Q: What does r2SCAN give for a Li–N defect pair (Li_Ga–N_O) in monoclinic Ga₂O₃ (minimum-energy configuration at every charge state) (remark: the supercell may bias an open shell's anisotropy; not checked against measurements)?
A: The minimum principal component of the elastic dipole tensor, charge state +1, Fermi level at the valence band maximum (positive for expansion) is 3.5 eV, the intermediate principal value of the elastic dipole tensor (positive = expansive) for charge state +1, Fermi level at the VBM is 6.4 eV and the P_max(q = +1, EF = E_VBM), largest eigenvalue of the elastic dipole tensor (positive = expansion) is 8.4 eV.

Task: estimate the r2SCAN result for an As–Si defect pair (As_Si–Siᵢ) in Si-I (minimum-energy configuration at every charge state) (remark: the pair may not be bound).
Answer: minimum principal component of the elastic dipole tensor, charge state +3, Fermi level at the valence band maximum (positive for expansion) 8.6 eV, intermediate principal value of the elastic dipole tensor (positive = expansive) for charge state +3, Fermi level at the VBM 9.6 eV and P_max(q = +3, EF = E_VBM), largest eigenvalue of the elastic dipole tensor (positive = expansion) 10.3 eV

Q: What does DD-r2SCAN give for a Si–vacancy defect pair (Si_In–v_Ga) in CuAu-type GaInAs₂ (ordered alloy, lowest-energy configuration for each charge state) (remark: not checked against measurements)?
A: The minimum principal component of the elastic dipole tensor, charge state -2, Fermi level at the valence band maximum (positive for expansion) is -13.4 eV, the intermediate principal value of the elastic dipole tensor (positive = expansive) for charge state -2, Fermi level at the VBM is -12.1 eV and the P_max(q = -2, EF = E_VBM), largest eigenvalue of the elastic dipole tensor (positive = expansion) is -9.4 eV.

Task: estimate the DD-r2SCAN result for B on Si's site next to interstitial H in beta-Si3N4 (P63/m) (in its lowest form at each charge) (remark: the pair may not be bound; not checked against measurements).
Answer: minimum principal component of the elastic dipole tensor, charge state -2, Fermi level at the valence band maximum (positive for expansion) -8.3 eV, intermediate principal value of the elastic dipole tensor (positive = expansive) for charge state -2, Fermi level at the VBM -0.8 eV and P_max(q = -2, EF = E_VBM), largest eigenvalue of the elastic dipole tensor (positive = expansion) 6.6 eV

Q: What does PBEsol give for a substitutional Ru atom (Ru_Ti) in α-Ti (remark: this method missed its lab check)?
A: The algebraically smallest eigenvalue of Pij, the elastic dipole tensor (positive if the crystal expands) is -8.8 eV, the P2, elastic dipole tensor eigenvalue with P1 ≤ P2 ≤ P3 (positive for expansion) is -4.6 eV and the P1 (elastic dipole principal values ordered P1 ≥ P2 ≥ P3, positive for dilatation of the crystal) is 2.9 eV.

Task: estimate the r2SCAN result for substitutional Ir on the Sc site (Ir_Sc) in L12 ScAl₃ (remark: not checked against measurements).
Answer: algebraically smallest eigenvalue of Pij, the elastic dipole tensor (positive if the crystal expands) -3.8 eV, P2, elastic dipole tensor eigenvalue with P1 ≤ P2 ≤ P3 (positive for expansion) -3.8 eV and P1 (elastic dipole principal values ordered P1 ≥ P2 ≥ P3, positive for dilatation of the crystal) 2.4 eV

Q: What does DD-r2SCAN give for an As–H defect pair (As_Ga–Hᵢ) in zinc-blende GaAs (minimum-energy configuration at every charge state)?
A: The minimum principal component of the elastic dipole tensor, charge state +1, Fermi level at the valence band maximum (positive for expansion) is 3.2 eV, the intermediate principal value of the elastic dipole tensor (positive = expansive) for charge state +1, Fermi level at the VBM is 3.2 eV and the P_max(q = +1, EF = E_VBM), largest eigenvalue of the elastic dipole tensor (positive = expansion) is 11.0 eV.

Task: estimate the PBEsol result for interstitial Au (Auᵢ) in α-quartz SiO₂ (lowest-energy state along the hop path) (remark: a rival form or path lies close; not checked against measurements).
Answer: minimum principal component of the elastic dipole tensor, charge state -1, Fermi level at the valence band maximum (positive for expansion) 6.3 eV, intermediate principal value of the elastic dipole tensor (positive = expansive) for charge state -1, Fermi level at the VBM 9.4 eV and P_max(q = -1, EF = E_VBM), largest eigenvalue of the elastic dipole tensor (positive = expansion) 9.7 eV

Q: What does HSE06 give for interstitial Mg (Mgᵢ) in 4H-SiC (P6₃mc) (lowest-energy state along the hop path) (remark: not checked against measurements)?
A: The minimum principal component of the elastic dipole tensor, charge state +2, Fermi level at the valence band maximum (positive for expansion) is 6.1 eV, the intermediate principal value of the elastic dipole tensor (positive = expansive) for charge state +2, Fermi level at the VBM is 18.9 eV and the P_max(q = +2, EF = E_VBM), largest eigenvalue of the elastic dipole tensor (positive = expansion) is 18.9 eV.

Task: estimate the HSE06 result for a B–N defect pair (B_Ga–Nᵢ) in hexagonal GaN (minimum-energy configuration at every charge state) (remark: not checked against measurements).
Answer: minimum principal component of the elastic dipole tensor, charge state +1, Fermi level at the valence band maximum (positive for expansion) -6.4 eV, intermediate principal value of the elastic dipole tensor (positive = expansive) for charge state +1, Fermi level at the VBM -4.2 eV and P_max(q = +1, EF = E_VBM), largest eigenvalue of the elastic dipole tensor (positive = expansion) 9.8 eV

Task: estimate the r2SCAN result for substitutional Sc on the Al site (Sc_Al) in wurtzite AlN (P6₃mc) (minimum-energy configuration at every charge state) (remark: not checked against measurements).
Answer: minimum principal component of the elastic dipole tensor for q = 0 (positive = expansive) 6.5 eV, second-largest principal component of the elastic dipole tensor for charge state 0 (positive if the defect expands the lattice) 10.8 eV and largest eigenvalue of the defect force-dipole tensor at charge 0 (positive when the defect expands the lattice) 10.8 eV

Task: estimate the HSE06 result for interstitial Li in monoclinic HfO2 (P21/c) (in the lowest form on its migration path) (remark: not checked against measurements).
Answer: minimum principal component of the elastic dipole tensor, charge state +1, Fermi level at the valence band maximum (positive for expansion) -2.2 eV, intermediate principal value of the elastic dipole tensor (positive = expansive) for charge state +1, Fermi level at the VBM 2.9 eV and P_max(q = +1, EF = E_VBM), largest eigenvalue of the elastic dipole tensor (positive = expansion) 8.3 eV

Task: estimate the r2SCAN result for an O self-interstitial (Oᵢ) in periclase (MgO) (minimum-energy configuration at every charge state) (remark: not checked against measurements).
Answer: minimum principal component of the elastic dipole tensor for q = 0 (positive = expansive) 11.0 eV, second-largest principal component of the elastic dipole tensor for charge state 0 (positive if the defect expands the lattice) 11.0 eV and largest eigenvalue of the defect force-dipole tensor at charge 0 (positive when the defect expands the lattice) 21.5 eV

Task: estimate the r2SCAN result for a Ga–H defect pair (Ga_Sn–Hᵢ) in rutile SnO₂ (minimum-energy configuration at every charge state) (remark: not checked against measurements).
Answer: minimum principal component of the elastic dipole tensor for q = 0 (positive = expansive) -9.0 eV, second-largest principal component of the elastic dipole tensor for charge state 0 (positive if the defect expands the lattice) -6.6 eV and largest eigenvalue of the defect force-dipole tensor at charge 0 (positive when the defect expands the lattice) 4.2 eV

Q: What does DD-r2SCAN give for interstitial N (Nᵢ) in alpha-Al₂O₃ (R3̄c) (minimum-energy configuration at every charge state) (remark: the same atoms are lower as another defect; a doubtful state; not checked against measurements)?
A: The minimum principal component of the elastic dipole tensor, charge state -3, Fermi level at the valence band maximum (positive for expansion) is 9.0 eV, the intermediate principal value of the elastic dipole tensor (positive = expansive) for charge state -3, Fermi level at the VBM is 40.5 eV and the P_max(q = -3, EF = E_VBM), largest eigenvalue of the elastic dipole tensor (positive = expansion) is 45.0 eV.

Q: What does DD-r2SCAN give for Hf on In's site next to interstitial O in InGaZnO4 (P2/m) (with its cations ordered, in its lowest form at each charge) (remark: not checked against measurements)?
A: The minimum principal component of the elastic dipole tensor, charge state -1, Fermi level at the valence band maximum (positive for expansion) is -1.3 eV, the intermediate principal value of the elastic dipole tensor (positive = expansive) for charge state -1, Fermi level at the VBM is 5.0 eV and the P_max(q = -1, EF = E_VBM), largest eigenvalue of the elastic dipole tensor (positive = expansion) is 11.9 eV.